Computed values

Formula	System	Method	Remark	Oxygen-17 quadrupolar coupling C_Q [MHz]
a-InGaZnO4 at a low density of 4.75 g/cm³	O atom (bonded to 1 In, 1 Ga and 1 Zn; 3.63 Å from the defect) at interstitial H (charge +1; as a hydroxyl; nearest metals Ga at 2.4 Å, Zn at 2.6 Å, Ga at 3.2 Å, In at 3.2 Å and Ga at 3.4 Å)	LAK on r2SCAN geometries	such values missed their lab check; a learned potential made the glass; includes a lasting rearrangement of the glass	-2.69